First-principles data

Sc6Se8Zr [Fm-3m, #225] / DFT-r2SCAN / shear modulus: 46.5 GPa / Young's modulus: 117 GPa / Poisson's coefficient ν: 0.25 / density: 5.15 g/cc / inverse volume compressibility: 78.8 GPa / elastic anisotropy index Aᵁ: 1.1
As4CaRh6 [P-6m2, #187] / DFT-r2SCAN / shear modulus: 66.5 GPa / Young's modulus: 178 GPa / Poisson's coefficient ν: 0.34 / density: 9.31 g/cc / inverse volume compressibility: 185 GPa / elastic anisotropy index Aᵁ: 0.15
CaRh2Zn4 [P42/mnm, #136] / DFT-r2SCAN / shear modulus: 24.0 GPa / Young's modulus: 66.7 GPa / Poisson's coefficient ν: 0.39 / density: 7.32 g/cc / inverse volume compressibility: 99.8 GPa / elastic anisotropy index Aᵁ: 0.48
Br5Cs2STa [I4mm, #107] / r²SCAN+rVV10 / shear modulus: 8.4 GPa / Young's modulus: 21.4 GPa / Poisson's coefficient ν: 0.27 / density: 4.88 g/cc / inverse volume compressibility: 15.6 GPa / elastic anisotropy index Aᵁ: 0.71
CdSSeZn [R3m, #160] / DFT-r2SCAN / shear modulus: 21.9 GPa / Young's modulus: 58.6 GPa / Poisson's coefficient ν: 0.34 / density: 5.00 g/cc / inverse volume compressibility: 59.8 GPa / elastic anisotropy index Aᵁ: 1.1
AsBa2Cu4Sb3 [P-4m2, #115] / DFT-r2SCAN / shear modulus: 30.4 GPa / Young's modulus: 78.9 GPa / Poisson's coefficient ν: 0.30 / density: 7.07 g/cc / inverse volume compressibility: 65.6 GPa / elastic anisotropy index Aᵁ: 0.11
S3YZr [Pnma, #62] / DFT-r2SCAN / shear modulus: 46.6 GPa / Young's modulus: 120 GPa / Poisson's coefficient ν: 0.29 / density: 4.58 g/cc / inverse volume compressibility: 92.5 GPa / elastic anisotropy index Aᵁ: 1.3
CuIn3P2S2 [P-4m2, #115] / DFT-r2SCAN / shear modulus: 29.8 GPa / Young's modulus: 78.4 GPa / Poisson's coefficient ν: 0.31 / density: 4.73 g/cc / inverse volume compressibility: 70.1 GPa / elastic anisotropy index Aᵁ: 0.83
Cu3S8Ti3 [R-3m, #166] / DFT-r2SCAN / shear modulus: 28.2 GPa / Young's modulus: 76.9 GPa / Poisson's coefficient ν: 0.37 / density: 3.97 g/cc / inverse volume compressibility: 95.3 GPa / elastic anisotropy index Aᵁ: 1.9
O4PbSr2 [Pbam, #55] / DFT-r2SCAN / shear modulus: 49.5 GPa / Young's modulus: 128 GPa / Poisson's coefficient ν: 0.29 / density: 6.75 g/cc / inverse volume compressibility: 104 GPa / elastic anisotropy index Aᵁ: 0.27
SrCuZn2Al [Imm2] / DFT-r2SCAN / shear modulus: 28.7 GPa / Young's modulus: 74.6 GPa / Poisson's coefficient ν: 0.30 / density: 5.24 g/cc / inverse volume compressibility: 61.7 GPa / elastic anisotropy index Aᵁ: 0.97
MgMo2O4 [Cm, #8] / r²SCAN+U / shear modulus: 55.9 GPa / Young's modulus: 148 GPa / Poisson's coefficient ν: 0.32 / density: 5.70 g/cc / inverse volume compressibility: 119 GPa / elastic anisotropy index Aᵁ: 1.0
Ba3CaIrO6 [R-3c, #167] / DFT-r2SCAN / shear modulus: 48.7 GPa / Young's modulus: 126 GPa / Poisson's coefficient ν: 0.30 / density: 6.90 g/cc / inverse volume compressibility: 104 GPa / elastic anisotropy index Aᵁ: 0.17
In2Ni9Y [P4/mbm, #127] / DFT-r2SCAN / shear modulus: 69.0 GPa / Young's modulus: 181 GPa / Poisson's coefficient ν: 0.31 / density: 8.75 g/cc / inverse volume compressibility: 156 GPa / elastic anisotropy index Aᵁ: 0.11
K2Na2Nb2O13Sm4 [C2/c, #15] / DFT-r2SCAN / shear modulus: 47.1 GPa / Young's modulus: 121 GPa / Poisson's coefficient ν: 0.28 / density: 5.40 g/cc / inverse volume compressibility: 89.9 GPa / elastic anisotropy index Aᵁ: 0.46
Ir2LaNbTa [I-4m2, #119] / DFT-r2SCAN / shear modulus: 56.4 GPa / Young's modulus: 151 GPa / Poisson's coefficient ν: 0.34 / density: 12.5 g/cc / inverse volume compressibility: 156 GPa / elastic anisotropy index Aᵁ: 0.15